DFT results

a Si dangling bond (backed by two Si and one O) near the interface of HfO2 on Si(001), 0.6 Å into the Si from interface 2, the lower (001) face of Si against HfO2, total charge 0, reaction: Si-H + H2O → Si-OH + H2 by HISS (remark: one path at one site in one model; more than one step, with one saddle converged; not checked against measurements) => transition-state energy relative to the isolated neutral passivated site and gas-phase H2O 1.76 eV